DFT results

Task: estimate the r2SCAN+U+rVV10 result for Ni(SO4)2 (C2/m).
Answer: volume 12.2 Å³/atom

Q: What does r2SCAN give for DyPtSi (Pnma, #62)?
A: The permittivity at 633 nm (ε1) is 1.7 and the permittivity at 633 nm (ε2) is 15.

Q: What does r2SCAN+rVV10 give for (NHXeSF5)(AsF6) (P-1, #2)?
A: The quadrupole coupling size (N) is 6.44 MHz, the highest NQR line (N) is 6.21 MHz, the field gradient Vzz (H) is 2.97 ×10²¹ V/m², the field gradient's asymmetry (H) is 0.21, the quadrupole coupling size (H) is 0.205 MHz and the highest NQR line (H) is 0.164 MHz.

Task: estimate the r2SCAN+rVV10 result for Fr2Ni3S4 (Fmmm, #69).
Answer: mean Bader basin volume (Fr) 39.0 Å³, mean Bader basin volume (Ni) 13.6 Å³ and mean Bader basin volume (S) 25.6 Å³

Task: estimate the r2SCAN result for SrRhGa3 (P63/mmc).
Answer: formation energy -0.54 eV/atom

Task: estimate the r2SCAN+rVV10 result for ZnCl2 (I-42d).
Answer: electron mass (in the ab plane) 0.44 m_e and electron mass (along c) 0.44 m_e

Task: estimate the r2SCAN+rVV10 result for C32H28Cl2CuN4O2 (P-1, #2).
Answer: electrons per atom (filled shells, N 2p) 3.2, band centre from the valence band top (filled shells, N 2p) -5.72 eV, electrons per atom (filled shells, H 1s) 0.7, band centre from the valence band top (filled shells, H 1s) -5.75 eV, electrons per atom (filled shells, Cu 3d) 9.3 and band centre from the valence band top (filled shells, Cu 3d) -2.15 eV

Q: What does r2SCAN give for Mg8Ni2Pt (C2/m, #12)?
A: The unscreened plasma energy of free electrons is 5.65 eV, the least unscreened plasma energy over polarisations is 4.96 eV, the lowest plasmon is 12.01 eV, the plasmonic quality −ε1/ε2 at 633 nm is 0.48, the sunlight absorbed by an opaque piece is 27 % and the daylight through a 10 nm film is 21 %.